{"compound": "Mg2IrZnO6", "space_group": "#146", "method": "MACE-MPA-0 (machine-learned potential)", "G_Hill [GPa]": 34.76, "Hill-averaged Young's modulus [GPa]": 94.79, "elastic modulus C11 [GPa]": 195.4, "elastic modulus C12 [GPa]": 100.1, "elastic modulus C13 [GPa]": 74.87, "elastic modulus C33 [GPa]": 161.2}
{"compound": "Ni5Ag2Sb", "space_group": "#139", "method": "MACE-MPA-0 (machine-learned potential)", "G_Hill [GPa]": 54.12, "Hill-averaged Young's modulus [GPa]": 143.9, "elastic modulus C11 [GPa]": 187.4, "elastic modulus C12 [GPa]": 105.8, "elastic modulus C13 [GPa]": 123.3, "elastic modulus C33 [GPa]": 183.6}
{"compound": "Co2Al3", "space_group": "#164", "method": "PET-OMat-S (machine-learned potential)", "G_Hill [GPa]": 74.90, "Hill-averaged Young's modulus [GPa]": 189.9, "elastic modulus C11 [GPa]": 232.5, "elastic modulus C12 [GPa]": 94.41, "elastic modulus C13 [GPa]": 74.96, "elastic modulus C33 [GPa]": 272.4}
{"compound": "BaVI4", "space_group": "#10", "method": "rev-vdW-DF2", "G_Hill [GPa]": 7.42, "Hill-averaged Young's modulus [GPa]": 19.01, "largest single-site spin moment (m_max) [μ_B]": 2.618, "νH": 0.281}
{"compound": "Ni3Ag3Sn2", "space_group": "#99", "method": "PET-OMat-S (machine-learned potential)", "remark": "doubtful: it relaxed to a cell whose proportions differ from the given one's by over 8%", "G_Hill [GPa]": 22.64, "Hill-averaged Young's modulus [GPa]": 63.06, "elastic modulus C11 [GPa]": 127.4, "elastic modulus C12 [GPa]": 80.12, "elastic modulus C13 [GPa]": 90.78, "elastic modulus C33 [GPa]": 104.5}
{"compound": "Sr2HfSnO6", "space_group": "#12", "method": "MACE-MPA-0 (machine-learned potential)", "G_Hill [GPa]": 80.99, "Hill-averaged Young's modulus [GPa]": 205.9, "νH": 0.271, "longitudinal wave speed cL in a polycrystal [km s⁻¹]": 6.135, "aggregate shear-wave velocity VS [km s⁻¹]": 3.437, "elastic-constant Debye temperature TD [K]": 475.2}
{"compound": "MnFe3PtNi3", "space_group": "#115", "method": "PET-OMat-S (machine-learned potential)", "G_Hill [GPa]": 120.5, "Hill-averaged Young's modulus [GPa]": 307.2, "elastic modulus C11 [GPa]": 342.1, "elastic modulus C12 [GPa]": 215.4, "elastic modulus C13 [GPa]": 169.2, "elastic modulus C33 [GPa]": 282.8}
{"compound": "Ta8In", "space_group": "I4/mmm", "method": "PET-OMat-S (machine-learned potential)", "G_Hill [GPa]": 56.33, "Hill-averaged Young's modulus [GPa]": 152.0, "elastic modulus C11 [GPa]": 211.1, "elastic modulus C12 [GPa]": 155.1, "elastic modulus C13 [GPa]": 139.9, "elastic modulus C33 [GPa]": 220.6}
{"compound": "TiZr3Pt4", "space_group": "Pmmm", "method": "EAM (force field)", "G_Hill [GPa]": 28.11, "Hill-averaged Young's modulus [GPa]": 79.61, "νH": 0.416, "longitudinal wave speed cL in a polycrystal [km s⁻¹]": 4.023, "aggregate shear-wave velocity VS [km s⁻¹]": 1.526, "elastic-constant Debye temperature TD [K]": 193.3}
{"compound": "LaAlH6", "space_group": "#166", "method": "PET-OMat-S (machine-learned potential)", "G_Hill [GPa]": 26.72, "Hill-averaged Young's modulus [GPa]": 70.83, "elastic modulus C11 [GPa]": 156.7, "elastic modulus C12 [GPa]": 36.68, "elastic modulus C13 [GPa]": 33.59, "elastic modulus C33 [GPa]": 100.8}
{"compound": "LaVO4", "space_group": "#88", "method": "r²SCAN", "G_Hill [GPa]": 48.00, "Hill-averaged Young's modulus [GPa]": 128.8, "elastic modulus C11 [GPa]": 201.7, "elastic modulus C12 [GPa]": 116.0, "elastic modulus C13 [GPa]": 99.25}
{"compound": "RhCo3Ni2", "space_group": "#38", "method": "SevenNet-0 (machine-learned potential)", "G_Hill [GPa]": 68.94, "Hill-averaged Young's modulus [GPa]": 184.8, "νH": 0.341, "longitudinal wave speed cL in a polycrystal [km s⁻¹]": 5.450, "aggregate shear-wave velocity VS [km s⁻¹]": 2.680, "elastic-constant Debye temperature TD [K]": 397.5}
{"compound": "Ba2Ca2Hg4BiSb3", "space_group": "Cm", "method": "PET-MAD-S 1.6 (machine-learned potential)", "G_Hill [GPa]": 11.92, "Hill-averaged Young's modulus [GPa]": 31.88, "νH": 0.338, "longitudinal wave speed cL in a polycrystal [km s⁻¹]": 2.525, "aggregate shear-wave velocity VS [km s⁻¹]": 1.250, "elastic-constant Debye temperature TD [K]": 132.4}
{"compound": "Nb5Cu", "space_group": "#123", "method": "SevenNet-l3i5 (machine-learned potential)", "G_Hill [GPa]": 31.50, "Hill-averaged Young's modulus [GPa]": 89.02, "elastic modulus C11 [GPa]": 226.5, "elastic modulus C12 [GPa]": 150.1, "elastic modulus C13 [GPa]": 146.8, "elastic modulus C33 [GPa]": 202.8}
{"compound": "Pb4CdTe5", "space_group": "Immm", "method": "PET-OMat-S (machine-learned potential)", "G_Hill [GPa]": 15.03, "Hill-averaged Young's modulus [GPa]": 39.91, "νH": 0.328, "longitudinal wave speed cL in a polycrystal [km s⁻¹]": 2.764, "aggregate shear-wave velocity VS [km s⁻¹]": 1.399, "elastic-constant Debye temperature TD [K]": 143.9}
{"compound": "MgHgMn2Te4", "space_group": "#160", "method": "GGA-PBEsol", "remark": "not the ground state", "G_Hill [GPa]": 11.51, "Hill-averaged Young's modulus [GPa]": 31.51, "elastic modulus C11 [GPa]": 59.62, "elastic modulus C12 [GPa]": 33.48, "elastic modulus C13 [GPa]": 28.81, "elastic modulus C33 [GPa]": 59.56}